Crystal  System  Method  Remark  Result
fluorinated rutile GeO2(110), with 5.6 terminal F and 5.6 bridging F per nm²  recoil ejection of GeF from the surface, single trajectory, E_recoil = 18.0 eV, GeF with its bridging ligands kicked collectively along the outward normal, 4 Ge–O + 1 Ge–F + 1 F–Ge bonds to the surface, Ge depth 1.96 Å below the top atom, cell area 1.07 nm², 0 K, leaving fragment = kicked atoms + ligands still attached − any lost  r2SCAN molecular dynamics  -  rise of the departing fragment at 101.33 fs 3.51 Å
rearranged form of amorphous HfO2 with F, then modified (added HF: 1.7 per nm²)  recoil ejection of HfF5 from the surface, collective outward surface-normal recoil of 10.25 eV on HfF5 with its co-shared ligands, 1 Hf-O and 4 F-Hf substrate bonds, Hf 1.84 Å below the highest atom, 1.19 nm² cell, 0 K, one trajectory, ejecta = kicked atoms and ligands that came along, less those that separated  r2SCAN molecular dynamics  may be off, as the trajectory didn't conserve energy well; a learned potential made the glass  rise of the departing fragment at 20.8 fs 0.53 Å; rise of the departing fragment at 43.3 fs 1.02 Å; rise of the departing fragment at 71.8 fs 1.51 Å; rise of the departing fragment at 103.3 fs 2.01 Å; rise of the departing fragment at 140.8 fs 2.51 Å; rise of the departing fragment at 184.3 fs 3.14 Å
fluorinated α-Al2O3(0001), with 15.3 bridging F per nm², then modified (O replaced by 2 F: 2.9 per nm²)  recoil ejection of AlF from the surface, 6.767 eV recoil of AlF as a whole along the outward surface normal, 5 Al-F bonds to the surface, Al 1.35 Å below the highest atom, 1.37 nm² cell, 0 K, single trajectory, departing fragment = kicked atoms plus any ligands still attached, minus any atoms that broke away  r2SCAN molecular dynamics  may be off, as the trajectory didn't conserve energy well  rise of the departing fragment at 164.28 fs 3.53 Å; rise of the departing fragment at 221.28 fs 4.00 Å